Simulation summary

When TaMnO<sub>3</sub>F in #7 is calculated with r²SCAN+U, the lesser of the donor's d share of the valence edge and the acceptor's d share of the conduction edge is 56 %.
We ran r²SCAN+U on MnZrV2O8 in P2 and found that its lesser of the donor's d share of the valence edge and the acceptor's d share of the conduction edge is 44 %.